Simulation summary

* Ag2BGaSe4 (110) surface (space group I-4), terminated by Se over AgGa, from the bulk band edges: HSE06 hybrid DFT ionization potential 5.9 eV
* MoO12Y6 (0001) surface (space group R-3), terminated by 3 O over 3 O and 3 Y, from the bulk band edges: r2SCAN meta-GGA ionization potential 6.3 eV
* Zn2SnGeN4 (space group I-4), (101) surface, ending in half a plane of Zn over N and Sn, from the bulk band edges: r2SCAN meta-GGA ionization potential 5.6 eV
* olivine-type Mg2S4Si (100) surface, terminated by Mg over 2 S, from the bulk band edges: r2SCAN meta-GGA ionization potential 7.2 eV